Calculated properties

- amorphous InGaZnO_x (In/Ga/Zn molar ratio 5/1/6), O atom (bonded to 4 In; 2.95 Å from the defect) at interstitial H (charge +1; as a hydroxyl; nearest metals In at 2.6 Å, In at 2.7 Å, In at 2.7 Å, Zn at 2.9 Å and Ga at 2.9 Å): LAK on r2SCAN geometries (remark: such values missed their lab check; a learned potential made the glass; includes a lasting rearrangement of the glass) quadrupole coupling C_Q of ¹⁷O 3.33 MHz
- N diffusion into the W(110) surface, initial state: most stable subsurface site down to 2.15 Å, final state: most stable site 2.15–4.3 Å deep, moving atom: the most weakly adsorbed of 6 N per cell (10.5 nm⁻²), others remain adsorbed: r2SCAN+rVV10 on rescaled rev-vdW-DF2 geometries (remark: not checked against measurements) overall barrier (without zero-point energy) 2.23 eV
- Si, Bi–Cl complex (Bi(Si)–Cl(i)), total spin moment of 0 μB in the +2 charge state and 1 μB in the +1 charge state: r²SCAN (remark: one charge is never the lowest (negative U); the pair isn't bound at some charges; such barriers missed their lab check, and real ones can be far lower) classical capture barrier from the configuration-coordinate curves (hole capture at charge +1) 0.04 eV
- layered hexagonal (held flat) ZnO with Li on 16.7% of the cation sites and Y on 16.7% of the cation sites, stress-free, one quasi-random Zn32Li8Y8O48 cell: PBEsol (remark: not checked against measurements) lattice constant a 3.490 Å, lattice constant c 4.535 Å
- NH3-assisted Si-O hydrolysis step in aqueous etching of SiO2 (modeled by the Si(OSiH3)3-OH cluster), plus 3 explicit H2O, etchant conc. 1 M, proceeding associatively: r2SCAN-D4/SMD//B3LYP-D4 (remark: this method missed its lab check) Gibbs energy of the product complex relative to the separated reactants (25 °C) 4.9 kJ/mol
- SiO2 on polar 4H-SiC surfaces, C atom (bonded to 3 Si at 1.79 Å; 2.2 Å from the defect's centre; 3.9 Å into the 4H-SiC from the interface at the Si face (0001) of 4H-SiC) at a Si vacancy with added 2 H (charge -2; 3.4 Å into the 4H-SiC from the interface at the Si face (0001) of 4H-SiC) in a stack: r2SCAN ΔSCF on HSE06 geometries (remark: atoms' shifts narrowly missed their lab check; one small model of the interface) core-level C 1s binding-energy shift (relative to the same atom without the defect) -2.56 eV
- interstitial H near the interface of HfSiO4 on Si(001), 0.2 Å into the amorphous HfSiO4 from interface 2, the lower (001) face of Si against HfSiO4, bonded to 1 O at charge +1, bonded to 1 Si at charge -1: HSE06 (remark: one site in one model; its depth differs with its charge) net spin moment (charge state +1) 0.00 μB, length of the H atom's shortest bond, to O (charge state +1) 0.980 Å, intrinsic atomic orbital (IAO) charge of the H atom (charge state +1) 0.40 e
- amorphous In-Ga-Zn oxide (In:Ga:Zn = 1:4:1), O atom (neighbours Ga at 1.94 Å (which has 5 O), In at 2.13 Å (5 O), Ga at 2.15 Å (5 O), In at 2.18 Å (6 O); 2.41 Å from the defect) at an O vacancy holding one H (charge +1; as H on metal; the missing O was bonded to 1 In, 2 Ga and 1 Zn; nearest metals Ga at 1.8 Å, Zn at 2.1 Å, Ga at 2.3 Å, In at 2.4 Å and Ga at 3.5 Å): r2SCAN ΔSCF (remark: not checked against measurements; a learned potential made the glass; without the cell's charged background, about 0.2 eV higher per unit of positive charge) core-level O 1s binding-energy shift (relative to its element's mean in the defect-free film) 0.30 eV
- thermal atomic layer deposition of iridium from Ir(cod)Cp and O3 on the Ir(211) surface, doses: 10 Pa for 2 s then 100 Pa for 10 s, with 5 s purges, cod: 1,5-cyclooctadiene: a mean-field microkinetic model on rev-vdW-DF2 (worse than guessing on published processes) (remark: this model missed its lab check; every site acts as a step edge in the model; the precursor already loosens a ligand as it lands; the model has no sink for the precursor's carbon, so any that stays limits growth; no sign that the precursor is stable; crowding rests on a rough rule; saturation is unsure, as dense layers rebuild the surface; rests on which adsorbates are assumed to crowd each other; the precursor may go on decomposing, so the real window may end far lower; the film may be impure; near this end, the outcome rests on a by-product's vapour pressure, which is very unsure; near this end, etching may be this functional's error) highest temperature of the ALD window (scanned from 50 to 400 °C) 375 °C
- Ga on 1L 1T-HfS2 (one adsorbed atom): r2SCAN+rVV10 (remark: may depend on the cell and k-mesh) distance to the nearest S atom (at its lowest site) 2.69 Å, height above the clean surface's outermost atom (at its lowest site) 1.73 Å, Bader charge (at its lowest site) 0.70 e, magnitude of its Hirshfeld spin moment (at its lowest site) 0.00 μB
- Al(CH3)3 adsorbed on Al-terminated RuAl(100) precovered with 1.9 dmbd per nm², 1.61 nm² cell, dmbd: 2,3-dimethylbutadiene: RPBE//rev-vdW-DF2 (remark: the same calculation in rev-vdW-DF2 missed its lab check on clean surfaces) adsorption energy (negative if bound) 0.04 eV
- clean MgO(100), B atom (in B2H6; bonded to 4 H) of reacted B2H6 (rearranged), 0.71 nm⁻² coverage: HSE06 ΔSCF on r2SCAN+rVV10 geometries (remark: its lab check passed, but had no case like this; other products may be lower) core-level B 1s binding energy (from the vacuum level of the adsorbate-free surface, calibrated to one measured line) 192.91 eV
- GaP (gallium phosphide), P vacancy defect, total spin moment of 1 μB in the +2 charge state and 0 μB in the +1 charge state: HSE06 (remark: one charge is never the lowest (negative U); such values missed their lab check) effective phonon energy (charge +2, along the +2/+1 configuration coordinate) 10 meV, relaxation energy (charge +1, from the geometry of charge +2) 0.60 eV, Huang Rhys factor (charge +1, from the geometry of charge +2) 50, effective phonon energy (charge +1, along the +2/+1 configuration coordinate) 12 meV, emission width at 0 K (electron capture at charge +2) 0.16 eV
- reactant complex of the gas-phase oxidative addition Ir(hfac)(CO) + CH3OH → IrH(CH3O)(hfac)(CO), singlet; hfac: hexafluoroacetylacetonate: ωB97M-V//ωB97X-D3(BJ) (remark: not checked against measurements) enthalpy at 298 K relative to the separated reactants -152.2 kJ/mol
- SiH2Cl2* dissociation into SiHCl2* and H* on Si-terminated NbSi2(10-12) with 16.3 preadsorbed F atoms per nm², supercell area of 1.53 nm²: RPBE//rev-vdW-DF2 (remark: the layer has a lower arrangement that the search missed; the surface itself rearranges; counts from the reactant's rearranged layer; may include a further rebuilding of the surface; no saddle, and the path may rise further; the top lies below the separated reactants or products) energy of the proposed path's top relative to the gas-phase reactant 1.49 eV
- bulk MgCl2 in R-3m, etch reaction MgCl2(s) + 2 SMe2(g) → MgCl2(SMe2)2(g): RPBE//r2SCAN+rVV10 (remark: only r2SCAN+rVV10 has a lab check's verdict) overall reaction energy per atom removed 0.28 eV
- amorphous Ga-Zn-O with Ga:Zn = 5:1, H on metal at an O vacancy holding two H (charge 0): LAK on r2SCAN geometries (remark: such values missed their lab check, which had only other elements; a learned potential made the glass; some sites include a lasting rearrangement of the glass) size of the quadrupole coupling C_Q of ²H (mean over 16 sites) 0.078 MHz, size of the quadrupole coupling C_Q of ²H (lowest of 16 sites) 0.038 MHz, size of the quadrupole coupling C_Q of ²H (highest of 16 sites) 0.105 MHz, scatter (1σ) of the size of the quadrupole coupling C_Q of ²H (over 16 sites) 0.019 MHz, size of the quadrupole coupling C_Q of ²H (mean over the 3 sites where it's bonded to 1 Ga) 0.079 MHz, size of the quadrupole coupling C_Q of ²H (mean over the 9 sites where it's bonded to 2 Ga) 0.077 MHz
- third transition state in the aqueous oxidation of the Si-H bond of SiH(SiH3)(OH)-H (a cluster model of silicon) by peracetic acid, 3 further explicit waters, etchant at 1 mol/L, multistep oxidation; at this point: H-O forms, Si-H breaks, O-O breaks and 3 H transfers: ωB97M-V/SMD//B3LYP-D4 Si-H Wiberg bond order (bond to the leaving group) 0.59, intrinsic atomic orbital charge on the central Si 0.95 e, intrinsic atomic orbital charge on the leaving H -0.17 e
- individual Si atom on the (0001) surface of Mg: transition-state theory on RPBE with r2SCAN+rVV10's prefactor (remark: the same calculation in r2SCAN+rVV10 missed its lab check on barriers; the prefactor is assumed, and may be tenfold off) rate per path of exchange with a surface atom (25 °C) 2.8e+08 s⁻¹, rate per path of exchange with a surface atom (100 °C) 2e+09 s⁻¹, rate per path of exchange with a surface atom (250 °C) 1.9e+10 s⁻¹, rate per path of exchange with a surface atom (400 °C) 6.7e+10 s⁻¹
- amorphous In-Zn-O with In:Zn = 5:1, In atom (bonded to 5 O; 3.64 Å from the defect) at interstitial H (charge -1; as a hydroxyl; nearest metals Zn at 2.4 Å, In at 2.6 Å, In at 2.6 Å, In at 2.7 Å and In at 2.9 Å): r²SCAN (remark: such values missed their lab check, which had only other elements; a learned potential made the glass; metals trap two of the electrons, and in HSE06 such forms are almost never as stable as charge +1; includes a lasting rearrangement of the glass) quadrupole coupling C_Q of ¹¹⁵In 124 MHz, field-gradient asymmetry η 0.66
- NiSi (nickel silicide) in Pnma, silver atoms randomly occupying nickel lattice sites, concentration 12% on the nickel sublattice, 6.2 per 100 sites overall: r2SCAN on PBEsol geometries rough share of the projected density of states at the Fermi level (on Ni) 74 %, rough share of the projected density of states at the Fermi level (on Si) 21 %, rough share of the projected density of states at the Fermi level (on Ag) 5 %
- alpha-quartz SiO2 in P3221, interstitial B, net spin 0 μB at charge +3 and 1 μB at charge +2: DD-r2SCAN (remark: one charge is never the lowest (negative U); an unsure charge correction; such values missed their lab check) vertical photoionization energy (electron release from charge +2) 9.32 eV, vertical emission energy if radiative (hole capture at charge +2) 1.26 eV
- m-HfO2(001)/a-SiO2 heterostructure, Hf atom (bonded to 6 O at 2.02 to 2.24 Å; 2.1 Å from the defect's centre; 4.0 Å into the monoclinic HfO2 from the interface) at an O vacancy (charge -1; spin moment 1 μB; 2.5 Å into the monoclinic HfO2 from the interface) in a stack: PBEsol ΔSCF on HSE06 geometries (remark: atoms' shifts narrowly missed their lab check; one small model of the interface; the mean of any spin-split line; includes a move of the unpaired electrons, which photoemission may not show; the frozen core made Hf's shifts 21% too large in test molecules) core-level Hf 4f binding-energy shift (relative to the same atom without the defect) -1.35 eV
- (11-20) face of alpha-AlF3, ligand transfer F* + HI → I* + HF, which hands I to a top Al atom (originally bonded to 5 F), 1.39 nm² supercell: RPBE//r2SCAN+rVV10 (remark: not checked against measurements) adsorption energy before reaction (negative if bound) -0.04 eV, reaction energy (from the separated reactants to the separated products) 0.57 eV, reaction energy (from the separated reactants to the adsorbed products, before desorption) 0.04 eV, desorption energy of the gaseous product 0.53 eV